Computed values

DFT (LDA) predicts that K2MnH6 in Fm-3m has a VRH Poisson's ratio of 0.289, a longitudinal wave speed c_L in a polycrystal of 4.193 km/s, a transverse wave speed c_T in a polycrystalline solid of 2.285 km/s and a θ_D from elastic constants of 319.7 K.
DFT-r2SCAN predicts that Pt₆Rh₃CoLa₂ in C2/m (remark: not the ground state) has a VRH Poisson's ratio of 0.336, a longitudinal wave speed c_L in a polycrystal of 4.338 km/s, a transverse wave speed c_T in a polycrystalline solid of 2.156 km/s and a θ_D from elastic constants of 275.1 K.
DFT-PBEsol predicts that Co₃FeMo in P1 (remark: doubtful: it relaxed to a cell whose proportions differ from the given one's by over 8%) has a VRH Poisson's ratio of 0.308, a longitudinal wave speed c_L in a polycrystal of 6.182 km/s, a transverse wave speed c_T in a polycrystalline solid of 3.255 km/s and a θ_D from elastic constants of 482.3 K.
DFT-PBEsol gives AuMgCa₄ in F4̄3m a VRH Poisson's ratio of 0.327.